Calculated properties

Task: estimate the PBE result for MgTi$_{11}$Si$_8$ in P4/m, no. 83 ((001) plane strained biaxially by +0.8%).
Answer: lattice constant a 6.762 Å, lattice constant c 6.806 Å, density 4.137 g/cm³, mean distance to the nearest neighbour 2.522 Å, shortest distance from Si to its first shell of neighbours 2.386 Å and longest distance from Si to its first shell of neighbours 2.713 Å

Task: estimate the PBEsol result for LaLi$_2$In in Fm-3m, no. 225.
Answer: lattice constant a 7.029 Å, density 5.118 g/cm³, mean distance to the nearest neighbour 3.044 Å, shortest distance from In to its first shell of neighbours 3.044 Å and longest distance from In to its first shell of neighbours 3.044 Å

As measured, Ti2O (P-3m1) has a = 2.959, c = 4.845 Å (hexagonal) and a density of 5 g/cm³ (hexagonal, X-ray density).
Q: What does PBEsol give for anti-CdI2-type Ti$_2$O?
A: The lattice constant a is 2.953 Å, the lattice constant c is 4.728 Å, the density is 5.196 g/cm³, the mean distance to the nearest neighbour is 2.111 Å, the shortest distance from Ti to its first shell of neighbours is 2.111 Å and the longest distance from Ti to its first shell of neighbours is 2.111 Å.

Task: estimate the PBE result for SrEuAl$_8$ in Cmmm, no. 65 ((001) plane strained biaxially by -1.5%).
Answer: lattice constant a 6.131 Å, lattice constant b 11.06 Å, lattice constant c 6.301 Å, density 3.539 g/cm³, mean distance to the nearest neighbour 2.744 Å and shortest distance from Eu to its first shell of neighbours 3.319 Å

Q: What does PBE give for Ce2ZrO6 in Immm?
A: The lattice constant a is 3.799 Å, the lattice constant b is 5.350 Å, the lattice constant c is 11.30 Å, the density is 6.758 g/cm³, the mean distance to the nearest neighbour is 2.263 Å and the shortest distance from Zr to another atom is 2.228 Å.

Q: What does PBE+D3(BJ) give for GeSbSe in Pnna, no. 52 ((001) plane strained biaxially by +1.5%)?
A: The lattice constant a is 5.459 Å, the lattice constant b is 10.95 Å, the lattice constant c is 11.67 Å, the density is 5.207 g/cm³, the mean distance to the nearest neighbour is 2.499 Å and the shortest distance from Se to its first shell of neighbours is 2.405 Å.

Q: What does PBEsol give for Cd$_3$Hg$_3$S$_4$Se$_2$ in Cm, no. 8 (-0.8% strain applied along the [100] axis)?
A: The lattice constant a is 21.71 Å, the lattice constant b is 4.222 Å, the lattice constant c is 6.858 Å, the density is 6.475 g/cm³, the mean distance to the nearest neighbour is 2.550 Å and the shortest distance from Se to its first shell of neighbours is 2.616 Å.

Task: estimate the PBEsol result for InAl$_5$N$_6$ in Cm, no. 8 (-0.5% strain applied along the [100] axis).
Answer: lattice constant a 16.51 Å, lattice constant b 3.174 Å, lattice constant c 5.124 Å, density 4.128 g/cm³, mean distance to the nearest neighbour 1.904 Å and shortest distance from N to its first shell of neighbours 1.842 Å

Q: What does PBE+U give for BaSb$_2$Co$_2$O$_7$ in C2, no. 5?
A: The lattice constant a is 9.806 Å, the lattice constant b is 5.527 Å, the lattice constant c is 8.797 Å and the β of the conventional cell is 111.0 °.

Task: estimate the LDA result for MnFePtNi in Cmmm, no. 65 (under 1.5 GPa).
Answer: lattice constant a 7.141 Å, lattice constant b 10.05 Å, lattice constant c 2.563 Å, density 13.17 g/cm³ and mean distance to the nearest neighbour 2.353 Å

Task: estimate the r²SCAN+D3(BJ) result for WMoS$_3$Se in P3m1, no. 156 ((0001) plane strained biaxially by +1.2%).
Answer: lattice constant a 3.238 Å, lattice constant c 12.48 Å, density 6.668 g/cm³, mean distance to the nearest neighbour 2.433 Å, shortest distance from S to its first shell of neighbours 2.408 Å and longest distance from S to its first shell of neighbours 2.421 Å

Task: estimate the PBEsol result for RhCuAl$_2$ in P4/mmm, no. 123 ((001) plane strained biaxially by +1%).
Answer: lattice constant a 3.001 Å, lattice constant c 5.880 Å, density 6.911 g/cm³, mean distance to the nearest neighbour 2.580 Å, shortest distance from Al to its first shell of neighbours 2.578 Å and longest distance from Al to its first shell of neighbours 2.585 Å